CaO6V2 (space group Pbcn, orthorhombic) was studied in r²SCAN+U with the gap of HSE06, with independent particles, where its film's extinction coefficient k at 248 nm equals 1.44 and its film's refractive index n at 248 nm equals 2.88. V2Mo2O11 (space group C2/m) was studied in r²SCAN+U with the gap of HSE06, with independent particles, where its film's extinction coefficient k at 248 nm equals 1.48 and its film's refractive index n at 248 nm equals 2.76. Al2Hg5Te8 (space group I-4m2, tetragonal) was studied in r²SCAN with the gap of HSE06, with independent particles, where its film's extinction coefficient k at 248 nm equals 1.63 and its film's refractive index n at 248 nm equals 2.44. Ga3AlSe4 (space group P3m1) was studied in r²SCAN with the gap of HSE06, with independent particles, where its film's extinction coefficient k at 248 nm equals 1.71 and its film's refractive index n at 248 nm equals 3.55. Os4Ru4Sn3Ta4Ti3W12 (space group Cmmm, orthorhombic) was studied in r²SCAN, with independent particles, where its film's extinction coefficient k at 248 nm equals 2.94 and its film's refractive index n at 248 nm equals 2.76. Within r²SCAN+rVV10 with the gap of HSE06, with independent particles, AgInSeTe (space group Cc, monoclinic) is found to have a film's extinction coefficient k at 248 nm of 1.61 and a film's refractive index n at 248 nm of 2.75. LiN6TaZr3 (space group Fdd2, orthorhombic) was studied in r²SCAN with the gap of HSE06, with independent particles, where its film's extinction coefficient k at 248 nm equals 1.20 and its film's refractive index n at 248 nm equals 2.48. Within r²SCAN, with independent particles, Nb15Si4N21 (space group P3m1) is found to have a film's extinction coefficient k at 248 nm of 1.68 and a film's refractive index n at 248 nm of 2.67. Ag4Li2Te3 (space group P-3m1, trigonal) was studied in r²SCAN+D4 with the gap of HSE06, with independent particles, where its film's extinction coefficient k at 248 nm equals 1.67 and its film's refractive index n at 248 nm equals 2.69. Within r²SCAN+U with the gap of HSE06, with independent particles, NiPtO3 (space group R3c) is found to have a film's extinction coefficient k at 248 nm of 1.55 and a film's refractive index n at 248 nm of 2.56. Within r²SCAN with the gap of HSE06, with independent particles, B3NaSi (space group R-3m, rhombohedral) is found to have a film's extinction coefficient k at 248 nm of 1.33 and a film's refractive index n at 248 nm of 3.97. O10SbV3 (space group Pc, monoclinic) was studied in r²SCAN+rVV10 with the gap of HSE06, with independent particles, where its film's extinction coefficient k at 248 nm equals 1.08 and its film's refractive index n at 248 nm equals 2.67. ScTaN2 (space group P63/mmc) was studied in r²SCAN, with independent particles, where its film's extinction coefficient k at 248 nm equals 1.16 and its film's refractive index n at 248 nm equals 2.84. Within r²SCAN+U with the gap of HSE06, with independent particles, NbO5V (space group C2, monoclinic) is found to have a film's extinction coefficient k at 248 nm of 1.32 and a film's refractive index n at 248 nm of 2.83. Within r²SCAN, with independent particles, Hf7GaO (space group P3m1) is found to have a film's extinction coefficient k at 248 nm of 2.11 and a film's refractive index n at 248 nm of 1.76. B4BaOs4 (space group P4_2/n, tetragonal) was studied in r²SCAN, with independent particles, where its film's extinction coefficient k at 248 nm equals 2.52 and its film's refractive index n at 248 nm equals 2.18. Within r²SCAN+rVV10 with the gap of HSE06, with independent particles, O5V2 (space group C2/m, monoclinic) is found to have a film's extinction coefficient k at 248 nm of 0.64 and a film's refractive index n at 248 nm of 2.91. Within r²SCAN, with independent particles, BaK3O12Ta4 (space group Im-3m, cubic) is found to have a film's extinction coefficient k at 248 nm of 0.81 and a film's refractive index n at 248 nm of 2.50. InKTe2 (space group I4/mcm, tetragonal) was studied in r²SCAN+rVV10 with the gap of HSE06, with independent particles, where its film's extinction coefficient k at 248 nm equals 1.47 and its film's refractive index n at 248 nm equals 2.94. Within r²SCAN+U with the gap of HSE06, with independent particles, O6Ti2V (space group P4_2/mnm, tetragonal) is found to have a film's extinction coefficient k at 248 nm of 1.25 and a film's refractive index n at 248 nm of 3.05. Y2C electride (space group R-3m) was studied in r²SCAN+D4, with independent particles, where its film's extinction coefficient k at 248 nm equals 1.30 and its film's refractive index n at 248 nm equals 1.86. NbO2Ta (space group R-3m, rhombohedral) was studied in r²SCAN, with independent particles, where its film's extinction coefficient k at 248 nm equals 1.36 and its film's refractive index n at 248 nm equals 1.83. Within r²SCAN with the gap of HSE06, with independent particles, AgAu3Si4P4 (space group P63mc) is found to have a film's extinction coefficient k at 248 nm of 2.90 and a film's refractive index n at 248 nm of 3.23. Bi2Ca3Te4Y3 (space group P-3m1, trigonal) was studied in r²SCAN, with independent particles, where its film's extinction coefficient k at 248 nm equals 1.96 and its film's refractive index n at 248 nm equals 2.43. Within r²SCAN with the gap of HSE06, with independent particles, LiZnTiVN4 (space group I-4) is found to have a film's extinction coefficient k at 248 nm of 1.51 and a film's refractive index n at 248 nm of 2.84. Within r²SCAN+D4 with the gap of HSE06, with independent particles, TiS2 (space group R-3m) is found to have a film's extinction coefficient k at 248 nm of 2.16 and a film's refractive index n at 248 nm of 2.73. Within r²SCAN, with independent particles, Co3N4Ru (space group P-43m, cubic) is found to have a film's extinction coefficient k at 248 nm of 1.71 and a film's refractive index n at 248 nm of 1.17. VWReB6 (space group R-3m) was studied in r²SCAN+rVV10, with independent particles, where its film's extinction coefficient k at 248 nm equals 2.12 and its film's refractive index n at 248 nm equals 2.78. Au3HP4Si4 (space group P6_3mc, hexagonal) was studied in r²SCAN with the gap of HSE06, with independent particles, where its film's extinction coefficient k at 248 nm equals 2.76 and its film's refractive index n at 248 nm equals 3.29. O7Ti2Tl2 (space group Fd-3m, cubic) was studied in r²SCAN, with independent particles, where its film's extinction coefficient k at 248 nm equals 1.40 and its film's refractive index n at 248 nm equals 1.97. Au7Ca3Ge2Sn2 (space group Imm2, orthorhombic) was studied in r²SCAN, with independent particles, where its film's extinction coefficient k at 248 nm equals 1.90 and its film's refractive index n at 248 nm equals 1.43. Ca3InO (space group Pm-3m, cubic) was studied in r²SCAN, with independent particles, where its film's extinction coefficient k at 248 nm equals 1.53 and its film's refractive index n at 248 nm equals 1.36.